Simulation summary

r²SCAN gives cubic ordered VW0.5Mo0.5 (space group F-43m) a net magnetic moment μ of 0.00 μB per atom.
r²SCAN gives monoclinic LiLa3TiO7 (space group P2_1) a net magnetic moment μ of 0.00 μB per atom.